First-principles data

Within GGA-PBE, CsKNaScF$_{6}$ (Pmmm) is found to have a mean bond length at the Cs site for 12-fold coordination of 3.178 Å.